Relaxed structures from a DFT study of these cases:
- N on O's site with added H near the interface of amorphous Al2O3 on amorphous InGa3Zn2O8
- N on O's site near the interface of amorphous Al2O3 on amorphous InGa3Zn2O8

They can include metastable forms and reference structures, such as a clean host or a free molecule. Learned potentials proposed many of the starting structures, and made any amorphous part.

A periodic cell (Al52Ga30HIn10NO157Zn20, charge +4), relaxed in HSE06:
271
Lattice="11 0 0 0 11 0 0 0 25.3497" pbc="T T T"
Ga 8.48 4.052 0.078
In 2.593 3.598 0.206
Ga 5.305 5.058 0.224
Zn 3.774 0.768 0.757
O 7.617 9.074 0.84
O 3.648 5.383 1.021
O 9.04 5.582 0.986
O 6.206 6.573 1.027
Ga 3.11 7.137 1.002
Ga 9.43 9.099 1.015
Zn 8.129 1.139 1.123
O 5.861 3.284 1.091
O 1.38 7.73 1.139
In 0.033 6.15 1.318
O 9.034 2.884 1.444
Zn 0.025 2.733 1.464
O 3.059 2.362 1.772
Zn 1.27 10.513 1.829
O 3.165 10.366 1.895
O 9.36 10.757 1.888
O 6.646 0.779 2.328
O 9.865 7.836 2.325
O 4.134 7.785 2.419
O 0.678 1.256 2.578
O 0.235 4.429 2.564
Ga 5.915 2.443 2.713
Zn 8.394 6.515 2.658
Ga 5.705 6.919 2.794
In 7.196 9.902 3.038
Zn 9.141 3.679 3.217
Ga 3.828 9.432 3.249
Ga 2.325 1.933 3.395
O 7.159 7.868 3.354
Ga 10.178 0.41 3.487
O 0.418 9.932 3.696
O 7.225 2.98 3.938
O 0.971 6.814 3.925
Ga 10.796 8.184 3.862
O 4.538 2.602 3.982
O 5.739 5.586 4.029
O 5.38 9.869 4.125
Ga 1.022 4.902 4.172
O 8.781 5.322 4.165
O 9.706 2.013 4.33
O 2.985 0.551 4.505
O 1.598 3.075 4.61
Zn 4.333 4.44 4.551
O 8.559 10.774 4.557
O 3.147 8.821 4.898
O 2.736 5.311 5.02
Ga 7.857 1.566 5.056
Zn 1.774 10.163 5.163
Ga 4.486 1.303 5.346
H 5.257 6.691 5.327
In 7.18 4.612 5.396
Zn 2.303 7.156 5.44
O 9.8 8.076 5.361
O 6.22 0.958 5.842
Zn 9.708 6.198 5.81
Ga 5.008 9.067 5.773
Zn 10.365 3.01 5.899
O 0.102 4.823 5.858
O 5.082 7.255 6.106
O 8.348 2.908 6.361
In 8.901 9.617 6.398
In 2.213 3.882 6.53
O 5.338 4.179 6.529
O 6.862 9.113 6.65
O 3.468 2.076 6.78
O 0.824 10.281 6.806
O 8.058 5.843 6.907
O 4.542 10.26 7.128
O 1.584 7.42 7.234
Zn 1.755 0.839 7.335
O 0.759 2.529 7.302
Zn 6.677 7.212 7.315
Ga 6.391 10.776 7.504
O 8.246 0.234 7.627
N 4.992 4.994 7.63
O 3.538 5.064 7.715
Ga 0.643 8.799 7.947
O 9.806 8.63 8.033
In 7.919 2.231 8.265
Ga 4.237 1.833 8.427
Zn 2.855 6.734 8.486
O 5.981 1.366 8.589
Zn 8.478 5.336 8.755
O 3.024 0.471 8.867
O 9.525 3.48 9.045
O 4.146 8.025 8.996
Ga 4.021 9.843 9.038
Ga 0.156 2.693 9.055
O 7.395 7.308 9.196
O 10.995 0.902 9.397
Ga 5.387 4.458 9.427
O 7.14 3.941 9.498
Ga 9.09 8.014 9.59
O 5.844 9.974 9.582
O 1.02 9.13 9.734
O 4.184 3.053 9.79
O 1.407 3.798 9.823
O 9.757 6.309 9.947
Zn 1.601 10.979 10.198
In 5.763 7.92 10.325
Ga 9.662 0.178 10.422
O 8.176 1.306 10.429
O 1.995 6.543 10.418
Zn 6.307 0.572 10.547
O 5.014 5.849 10.556
O 9.156 9.429 10.783
Ga 2.732 3.08 10.931
In 0.272 5.291 10.858
O 3.2 9.756 10.953
In 8.54 3.286 11.058
Ga 1.933 8.354 11.239
O 2.228 1.435 11.491
Ga 3.455 5.98 11.485
O 10.488 3.353 11.733
O 10.702 0.055 11.992
O 5.312 1.026 12.108
O 3.162 4.322 12.197
O 8.159 4.785 12.345
O 6.186 7.84 12.305
Zn 3.696 0.016 12.362
O 3.172 7.45 12.537
O 0.533 8.213 12.595
Ga 9.976 9.345 12.605
Zn 7.674 6.564 12.651
Ga 1.039 0.994 12.865
O 0.411 5.404 12.953
O 8.588 8.238 13.208
Al 10.805 3.803 13.431
Ga 6.302 1.591 13.559
O 6.159 3.485 13.594
O 2.17 10.768 13.601
O 8.182 1.973 13.679
Zn 4.428 4.256 13.691
Ga 6.88 8.872 13.679
Al 0.659 6.878 13.829
O 0.842 2.439 13.942
Al 7.842 4.03 13.94
O 6.585 10.609 14.103
Al 3.548 7.383 14.27
O 9.876 10.278 14.341
O 4.673 6.056 14.456
O 9.515 3.945 14.618
O 7.592 5.726 14.745
O 2.086 6.494 14.835
Ga 9.241 0.969 14.876
O 10.438 7.244 15.009
O 3.501 9.012 14.987
O 6.292 7.948 15.188
O 3.407 3.683 15.328
Al 2.25 10.347 15.335
O 5.556 1.609 15.351
Al 10.185 8.987 15.54
Al 5.968 6.173 15.655
Al 8.907 6.574 15.736
Al 6.395 0.144 15.796
Al 1.206 2.347 15.789
Al 2.3 5.003 15.801
O 0.761 4.118 15.934
O 2.313 1.012 15.977
O 10.447 1.845 16.079
O 0.763 9.584 16.065
O 8.097 0.361 16.217
Al 4.808 3.004 16.218
O 8.703 8.338 16.227
Al 9.923 3.637 16.435
O 5.888 4.432 16.482
Al 4.226 9.044 16.621
O 5.773 9.839 16.736
Al 7.017 8.456 16.769
O 9.191 5.252 16.896
O 8.183 2.968 16.985
O 4.314 7.377 17.027
O 7.057 6.557 17.167
Al 7.479 4.584 17.326
O 2.994 10.111 17.273
O 2.6 5.27 17.504
Al 8.197 1.361 17.674
O 4.356 2.141 17.669
Al 2.801 1.022 17.84
O 1.621 2.528 17.794
Al 1.215 9.558 17.828
Al 3.057 6.867 18.128
O 1.639 7.899 18.239
O 6.673 0.742 18.35
O 10.447 3.475 18.336
Al 1.335 4.295 18.39
O 7.234 8.713 18.496
O 10.521 9.121 18.505
O 1.175 0.191 18.634
O 9.542 0.848 18.699
Al 0.123 1.794 18.657
O 0.319 5.7 18.772
Al 7.53 6.987 18.918
Al 5.223 1.628 19.146
O 7.75 4.75 19.08
Al 9.657 5.058 19.125
Al 10.992 7.438 19.1
O 9.225 6.855 19.231
Al 6.594 10.167 19.377
Al 9.645 10.248 19.532
O 3.615 0.815 19.556
O 3.668 6.791 19.762
O 5.047 9.309 19.779
O 6.177 6.481 19.926
O 2.199 4.224 20.037
O 6.039 2.976 20.095
O 0.767 1.879 20.355
Al 6.37 4.768 20.384
O 8.1 10.083 20.385
Al 1.269 0.154 20.595
O 5.849 0.5 20.605
Al 5.115 7.752 20.663
Al 4.086 10.476 20.707
Al 3.172 5.511 20.812
O 0.434 7.471 20.815
O 2.392 9.772 20.758
O 9.953 4.736 20.906
O 10.698 10.42 20.91
Al 1.653 3.054 21.249
Al 6.641 1.864 21.384
O 4.686 4.807 21.442
Al 1.99 8.112 21.625
Al 0.343 5.808 21.687
O 6.455 8.191 21.838
O 8.337 2.172 21.887
O 7.372 4.885 21.908
Al 8.885 3.92 22.049
O 2.102 6.225 21.974
O 3.851 8.059 21.974
Al 7.72 9.335 21.951
O 3.15 2.491 22.061
O 0.847 4.003 22.436
O 1.393 0.521 22.549
Al 4.47 3.515 22.602
O 9.274 8.828 22.61
Al 10.699 9.938 22.586
O 4.271 10.817 22.564
O 5.824 2.425 22.824
Al 3.034 0.978 22.997
O 7.269 10.801 22.975
O 1.029 8.819 23.053
O 10.515 6.087 23.239
Al 6.847 5.806 23.32
Al 8.516 1.093 23.352
O 10.076 0.327 23.61
Al 4.395 7.86 23.601
Al 9.546 7.442 23.673
Al 5.639 10.628 23.746
O 9.37 3.866 23.766
O 5.288 6.365 23.926
Al 0.095 4.244 23.974
O 7.862 7.045 24.086
Al 0.769 0.888 24.304
O 4.348 3.704 24.364
O 5.57 8.971 24.399
O 6.864 4.437 24.542
O 2.589 1.373 24.619
O 7.747 1.871 24.725
Al 6.012 2.524 24.702
O 3.025 8.016 24.697
Al 1.248 8.644 24.839
O 5.305 0.863 24.939
O 0.383 2.552 24.904
O 10.348 8.232 25.032
O 1.067 4.99 25.234
Al 6.744 7.884 25.244
O 0.928 10.364 25.308

A periodic cell (Al52Ga30HIn10NO157Zn20, charge +3, net moment 1 μB), relaxed in HSE06:
271
Lattice="11 0 0 0 11 0 0 0 25.3497" pbc="T T T"
O 0.433 9.968 0.234
In 2.592 3.879 0.255
Ga 5.56 5.262 0.334
O 8.019 9.24 0.252
Zn 3.709 0.771 0.757
Ga 9.717 9.155 0.836
O 9.118 5.37 0.913
O 6.441 6.81 0.943
Zn 8.102 0.987 1.027
O 5.92 3.39 1.118
In 0.014 6.226 1.238
Ga 3.315 7.322 1.197
O 3.856 5.467 1.252
O 1.534 7.801 1.318
O 9.133 2.735 1.367
Zn 0.15 2.956 1.529
O 0.492 1.055 1.682
O 3.068 2.464 1.711
Zn 1.497 9.922 1.894
O 3.371 10.234 1.869
O 9.133 10.653 2.056
O 6.577 0.768 2.25
Zn 8.117 6.535 2.244
O 9.864 7.841 2.233
O 0.718 4.573 2.42
Ga 6.114 2.467 2.667
O 4.071 7.797 2.819
Zn 9.13 3.71 3.013
Ga 10.391 0.504 3.108
Zn 4.323 4.823 3.169
O 7.323 8.102 3.299
In 7.356 10.122 3.254
O 6.062 5.575 3.449
Ga 2.845 2.182 3.498
Ga 5.704 7.375 3.591
O 0.382 9.921 3.587
Ga 3.855 10.109 3.609
O 9 5.411 3.803
O 4.664 2.803 3.859
O 7.406 2.966 3.915
Ga 10.619 8.154 3.868
O 0.945 6.886 4.023
O 10.022 2.036 4.084
Ga 1.254 4.993 4.138
O 2.811 0.551 4.233
O 5.523 10.042 4.329
Zn 2.77 7.414 4.391
O 1.8 3.153 4.618
O 3.124 5.45 4.617
O 8.602 10.919 4.802
In 7.415 4.989 5.003
Ga 8.179 1.716 5.122
O 3.106 9.137 5.096
Zn 1.582 10.362 5.151
O 5.23 7.43 5.447
O 9.951 8.125 5.559
Ga 5.29 2.652 5.65
Zn 10.678 2.974 5.733
O 0.487 4.791 5.874
Ga 5.226 9.204 5.976
O 5.772 4.359 6.072
Zn 4.519 5.817 6.138
O 6.599 1.52 6.194
O 8.845 2.917 6.388
Zn 10.663 6.445 6.365
In 8.936 9.712 6.497
O 0.378 10.335 6.632
In 2.296 3.855 6.659
N 7.907 6.272 6.721
O 3.825 2.405 6.757
O 6.935 9.261 6.857
H 7.276 6.902 7.224
O 0.783 2.516 7.419
O 8.967 6.003 7.438
O 1.188 7.142 7.416
O 4.632 10.287 7.375
Ga 0.503 8.776 7.713
Zn 1.159 0.636 7.78
O 3.585 5.211 7.778
O 8.403 0.224 8.123
In 7.681 2.422 8.084
Ga 6.479 10.54 8.125
O 9.753 8.846 8.32
Ga 4.257 1.666 8.379
Zn 2.593 6.77 8.718
Ga 3.432 9.696 8.702
O 2.885 0.562 8.823
O 5.976 1.254 8.835
O 6.757 4.201 8.776
O 4.101 8.024 8.876
Ga 4.997 4.58 9.026
O 1.601 9.433 8.988
Ga 0.005 2.8 9.113
Zn 8.434 5.176 9.344
O 9.284 3.3 9.402
O 10.955 0.905 9.552
O 4.066 3.076 9.595
O 1.321 3.907 9.803
Ga 9.284 7.898 9.826
O 6.293 9.82 9.837
Ga 9.297 10.979 9.782
O 7.651 7.026 9.913
O 10.062 6.275 10.111
In 5.752 7.861 10.15
O 4.878 5.86 10.324
Zn 1.595 10.97 10.335
O 8.145 1.056 10.733
Zn 6.3 0.489 10.816
Ga 2.7 3.14 10.816
O 2.113 6.744 10.751
O 9.641 9.447 10.893
In 0.466 5.343 11.194
O 2.962 9.753 11.174
O 2.161 1.522 11.462
In 9.053 2.601 11.715
Ga 3.696 6.074 11.69
Zn 7.654 6.327 11.939
Ga 2.132 8.317 11.907
O 10.851 3.517 12.068
O 3.181 4.355 12.126
O 5.133 1.105 12.188
O 8.099 4.486 12.151
O 5.959 7.424 12.176
Zn 3.551 0.104 12.485
O 10.193 1.008 12.826
Ga 9.79 9.104 12.758
Ga 0.962 1.354 12.895
O 0.553 8.272 12.905
O 3.361 7.371 12.978
O 8.437 7.869 12.975
O 0.625 5.584 13.26
Ga 6.126 1.823 13.528
Ga 6.7 8.421 13.548
O 1.896 10.863 13.511
O 7.972 2.099 13.655
O 5.95 3.651 13.701
Zn 4.074 4.013 13.787
O 6.575 10.199 13.848
Al 0.135 3.996 13.856
Al 7.798 4.046 13.856
O 1.356 2.695 14.008
Al 0.704 7.006 14.219
O 9.707 10 14.357
Ga 9.401 0.924 14.597
O 9.511 3.974 14.584
O 7.487 5.584 14.77
Al 3.73 7.431 14.829
O 4.212 5.654 14.977
O 5.799 7.603 15.045
O 3.379 9.23 15.071
O 2.072 6.751 15.249
O 10.323 7.237 15.236
Al 2.005 10.383 15.195
O 5.538 1.38 15.25
Al 6.499 10.883 15.443
O 3.292 3.387 15.543
Al 5.881 5.77 15.624
Al 8.78 6.454 15.715
Al 1.494 2.45 15.812
O 0.819 4.24 15.802
Al 2.512 5.085 15.846
Al 9.966 8.946 15.777
O 10.566 1.868 15.858
O 8.132 0.331 15.973
O 2.313 0.887 16.035
O 8.328 8.204 16.07
O 0.646 9.592 16.078
Al 4.804 2.714 16.248
Al 9.895 3.539 16.379
O 5.864 4.127 16.525
O 5.764 9.756 16.546
Al 6.665 8.194 16.723
Al 4.101 9.283 16.705
O 9.096 5.159 16.908
O 8.2 2.837 16.957
O 4.111 7.563 16.951
O 6.807 6.365 17.148
Al 7.436 4.391 17.342
Al 8.127 1.191 17.53
O 2.645 5.257 17.582
O 2.946 10.109 17.622
O 4.367 1.895 17.702
O 1.641 2.524 17.759
Al 1.162 9.544 17.826
Al 2.756 0.941 17.918
Al 2.977 6.918 18.14
O 10.444 3.441 18.225
O 1.514 7.873 18.248
O 6.672 0.584 18.345
O 10.375 9.079 18.344
Al 1.373 4.267 18.424
O 7.021 8.525 18.439
O 1.056 0.18 18.611
O 9.501 0.795 18.572
Al 0.067 1.776 18.601
O 0.317 5.641 18.833
Al 7.424 6.828 18.897
Al 9.62 4.991 19.026
O 7.672 4.695 19.065
O 9.156 6.784 19.103
Al 10.901 7.4 19.064
Al 5.223 1.492 19.209
Al 6.559 10.03 19.371
Al 9.617 10.233 19.471
O 3.508 0.833 19.702
O 3.667 6.765 19.734
O 4.96 9.275 19.76
O 2.24 4.123 20.04
O 6.145 6.391 20.034
O 6.039 2.864 20.113
O 0.701 1.878 20.284
O 8.092 9.98 20.308
Al 6.322 4.652 20.429
Al 1.242 0.114 20.505
O 5.824 0.407 20.623
Al 5.108 7.743 20.682
O 2.332 9.652 20.661
Al 4.004 10.415 20.743
O 9.902 4.641 20.784
Al 3.171 5.461 20.778
O 0.313 7.476 20.785
O 10.645 10.383 20.85
Al 1.629 2.959 21.254
Al 6.638 1.755 21.44
O 4.621 4.682 21.46
Al 0.293 5.739 21.521
Al 1.931 8.077 21.581
O 2.038 6.22 21.849
O 6.467 8.302 21.784
O 8.349 2.123 21.882
O 7.375 4.788 21.903
Al 8.919 3.861 22.009
O 3.84 8.007 21.997
Al 7.787 9.387 21.964
O 1.297 0.37 22.312
O 2.999 2.383 22.272
O 0.821 4.017 22.333
Al 10.879 10.15 22.617
O 4.171 10.786 22.586
Al 4.367 3.411 22.652
O 9.362 8.996 22.718
O 5.794 2.413 22.832
O 7.259 10.903 22.927
O 10.414 5.987 23.042
Al 2.775 0.774 23.079
O 1.082 8.81 23.088
Al 6.861 5.751 23.285
Al 8.565 1.142 23.398
Al 9.606 7.429 23.541
Al 4.428 7.843 23.618
O 9.473 3.707 23.714
Al 5.597 10.681 23.711
O 10.151 0.465 23.846
Al 0.158 4.338 23.899
O 5.301 6.323 23.908
O 7.906 7.025 23.888
O 5.595 9.006 24.348
O 4.301 3.671 24.415
O 6.893 4.427 24.53
O 2.307 0.686 24.74
O 7.702 1.918 24.736
Al 5.936 2.587 24.708
O 3.09 7.941 24.788
Al 1.253 8.414 24.832
O 5.233 0.915 24.925
O 0.68 2.77 24.967
O 10.517 7.745 25.021
Al 0.566 0.864 25.129
O 1.163 5.277 25.051
Al 6.936 8.018 25.074
Ga 8.532 3.87 25.326

A periodic cell (Al52Ga30HIn10NO157Zn20, charge +2), relaxed in HSE06:
271
Lattice="11 0 0 0 11 0 0 0 25.3497" pbc="T T T"
Ga 8.448 3.872 0.145
O 7.925 9.4 0.208
O 0.316 9.925 0.213
In 2.622 3.955 0.35
Zn 7.638 0.377 0.662
Zn 3.641 0.769 0.658
Ga 5.639 5.193 0.908
O 5.992 7.173 0.86
Ga 9.649 9.094 0.877
Ga 3.265 7.331 1.03
O 8.979 5.431 1.113
O 3.789 5.538 1.051
O 5.843 3.217 1.169
In 10.967 6.178 1.152
O 1.454 7.745 1.168
O 9.153 2.773 1.464
Zn 0.123 2.898 1.612
O 0.457 0.981 1.698
O 3.021 2.399 1.675
O 3.331 10.191 1.716
Zn 1.469 9.916 1.829
O 9.088 10.555 2.08
O 6.471 0.535 2.196
O 9.935 7.803 2.304
O 0.775 4.564 2.358
Ga 6.133 2.246 2.664
Zn 8.395 6.448 2.721
O 3.998 7.838 2.684
O 6.071 5.482 2.776
Ga 5.747 7.334 2.789
Ga 10.353 0.423 3.096
Zn 8.933 3.629 3.109
O 7.343 8.008 3.259
Ga 3.878 10.007 3.426
In 7.41 10.05 3.356
Ga 2.906 2.162 3.469
O 0.453 9.9 3.573
O 4.73 2.71 3.907
O 1.18 6.868 3.944
Ga 10.858 8.119 3.892
O 7.371 2.687 3.983
Zn 4.862 4.816 4.047
O 2.913 0.493 4.121
Ga 1.311 4.981 4.08
O 8.991 5.211 4.127
O 10.041 1.924 4.171
O 5.526 9.989 4.21
Zn 3.071 7.233 4.465
O 1.768 3.052 4.569
O 3.145 5.242 4.791
O 8.713 10.787 4.847
O 3.167 9.084 4.992
Zn 1.709 10.363 5.094
Ga 8.335 1.585 5.162
O 5.099 7.252 5.205
Ga 5.491 2.608 5.623
O 10.116 8.059 5.563
Zn 10.899 2.893 5.666
Ga 5.085 9.029 5.736
O 5.976 4.438 5.789
O 0.531 4.782 5.82
In 8.041 4.769 5.87
O 6.67 1.321 6.153
O 8.876 2.846 6.484
In 2.475 3.997 6.511
In 9.024 9.517 6.523
Zn 10.633 6.354 6.562
O 0.595 10.339 6.634
Zn 5.088 6.037 6.68
O 6.969 9.253 6.658
O 4.035 2.538 6.764
O 4.682 10.289 7.093
O 8.907 5.888 7.293
O 0.961 2.55 7.387
Ga 6.47 10.879 7.393
O 1.183 7.089 7.491
Zn 1.438 0.684 7.672
H 6.043 8.037 7.673
Ga 0.769 8.819 7.719
O 3.698 5.138 7.88
O 8.468 0.179 7.998
N 5.479 7.337 8.174
O 4.118 7.881 8.241
Ga 4.338 1.835 8.421
In 7.894 2.338 8.41
O 9.995 9.011 8.448
O 6.048 1.217 8.719
O 6.837 4.194 8.702
Zn 2.592 6.676 8.74
Ga 3.872 9.747 8.713
O 3.064 0.619 8.79
O 2.014 9.366 8.915
Ga 0.172 2.768 9.079
Ga 5.107 4.644 9.144
Zn 8.598 5.323 9.112
O 9.469 3.331 9.449
O 0.084 0.859 9.474
Ga 9.454 10.882 9.631
O 4.264 3.095 9.767
O 1.436 3.882 9.842
O 5.44 9.781 9.825
Ga 9.559 7.92 9.913
O 10.329 6.288 9.966
O 7.928 7.079 10.073
In 5.978 7.802 10.22
Zn 1.754 10.918 10.236
O 4.911 5.91 10.44
O 8.178 1.055 10.488
Zn 6.248 0.396 10.607
O 2.168 6.754 10.789
Ga 2.793 3.127 10.871
O 9.729 9.488 10.974
In 0.524 5.286 11.22
O 2.918 9.743 11.279
O 2.209 1.506 11.442
In 9.101 2.537 11.702
Ga 3.702 6.083 11.762
Zn 7.843 6.334 12.028
Ga 2.142 8.312 11.994
O 5.22 1.051 12.113
O 10.888 3.475 12.1
O 3.169 4.367 12.191
O 8.181 4.461 12.157
O 6.124 7.419 12.235
Zn 3.607 0.098 12.478
O 10.213 0.928 12.813
Ga 0.986 1.35 12.859
Ga 9.863 9.191 12.874
O 3.432 7.4 13.016
O 0.577 8.289 12.995
O 8.559 7.894 13.085
O 0.554 5.614 13.285
Ga 6.168 1.784 13.472
O 1.948 10.909 13.527
O 8.014 2.069 13.61
Ga 6.799 8.426 13.616
O 5.995 3.621 13.657
Zn 4.141 4.022 13.804
Al 7.822 4.036 13.846
Al 0.145 3.998 13.89
O 6.633 10.21 13.856
O 1.341 2.673 14.012
Al 0.677 7.016 14.295
O 9.745 10.017 14.511
Ga 9.429 0.909 14.634
O 9.509 3.954 14.608
O 7.509 5.602 14.749
Al 3.763 7.466 14.861
O 4.238 5.675 14.976
O 5.815 7.622 15.068
O 3.437 9.269 15.092
O 5.53 1.385 15.202
O 2.1 6.765 15.245
Al 2.068 10.423 15.19
O 10.356 7.253 15.386
Al 6.5 10.899 15.443
O 3.31 3.405 15.523
Al 5.904 5.793 15.61
Al 8.775 6.49 15.738
Al 1.506 2.475 15.805
O 0.852 4.267 15.769
Al 2.545 5.101 15.834
O 10.565 1.886 15.89
O 8.105 0.391 15.98
O 2.346 0.931 16.042
Al 10.009 8.969 15.999
O 8.307 8.22 16.094
O 0.747 9.605 16.054
Al 4.817 2.718 16.222
Al 9.838 3.539 16.391
O 5.864 4.139 16.482
O 5.785 9.774 16.554
Al 4.126 9.316 16.745
Al 6.658 8.204 16.754
O 9.048 5.17 16.92
O 8.156 2.874 16.992
O 4.096 7.591 16.962
O 6.769 6.371 17.158
Al 7.382 4.429 17.372
Al 8.07 1.227 17.538
O 2.649 5.274 17.574
O 2.977 10.176 17.631
O 4.384 1.956 17.7
O 1.64 2.568 17.743
Al 1.231 9.604 17.781
Al 2.775 1.01 17.912
Al 2.945 6.938 18.132
O 10.296 9.117 18.097
O 10.433 3.472 18.182
O 1.504 7.939 18.235
O 6.626 0.614 18.335
Al 1.313 4.318 18.366
O 9.486 0.831 18.505
Al 0.043 1.806 18.529
O 6.957 8.521 18.478
O 1.021 0.211 18.563
O 0.247 5.714 18.604
Al 9.584 5.054 18.943
Al 7.372 6.826 18.942
Al 10.868 7.422 18.958
O 7.615 4.791 19.087
O 9.118 6.856 19.064
Al 5.226 1.548 19.227
Al 9.59 10.255 19.341
Al 6.493 10.053 19.392
O 4.835 9.348 19.632
O 3.485 0.915 19.679
O 3.592 6.786 19.743
O 6.057 2.911 20.13
O 2.059 4.231 20.051
O 6.085 6.444 20.102
O 0.628 1.904 20.228
O 8.09 10.094 20.209
Al 1.147 0.153 20.455
Al 6.263 4.7 20.523
O 5.818 0.455 20.62
Al 5.032 7.836 20.622
O 2.239 9.719 20.588
O 9.907 4.691 20.664
O 0.299 7.49 20.673
O 10.591 10.338 20.749
Al 3.911 10.458 20.678
Al 3.081 5.503 20.812
Al 1.48 3.018 21.224
O 4.511 4.641 21.422
Al 6.689 1.806 21.462
Al 0.183 5.807 21.513
Al 1.852 8.136 21.518
O 6.37 8.617 21.59
O 8.367 2.347 21.916
O 1.931 6.255 21.9
O 3.731 8.151 21.891
Al 7.741 9.585 21.873
O 7.308 4.886 22.017
Al 8.979 4.194 22.105
O 2.848 2.433 22.236
O 1.16 0.407 22.253
O 0.606 4.001 22.351
O 4.056 10.9 22.487
Al 4.278 3.384 22.641
Al 10.768 10.19 22.556
O 9.24 9.076 22.68
O 7.24 0.11 22.832
O 5.756 2.446 22.827
O 9.947 6.016 22.767
Al 2.633 0.813 23.024
O 0.942 8.831 23.012
Al 8.585 1.385 23.41
Al 6.715 5.783 23.43
Al 9.404 7.485 23.479
Al 4.325 7.935 23.51
Al 5.519 10.806 23.526
O 5.165 6.445 23.61
O 10.083 0.506 23.825
O 9.402 3.73 23.867
Al 0.16 3.984 24.009
O 7.738 7.134 23.961
O 5.511 9.149 24.171
O 4.183 3.501 24.397
O 2.215 0.57 24.679
Al 5.833 2.599 24.734
O 2.986 8.053 24.662
O 7.642 1.949 24.81
O 6.78 4.571 24.782
Al 1.15 8.427 24.754
O 5.237 0.879 24.897
O 0.652 2.618 25.02
O 1.034 5.164 24.978
O 10.372 7.721 24.951
Al 6.762 8.2 25.004
Al 0.491 0.784 25.149
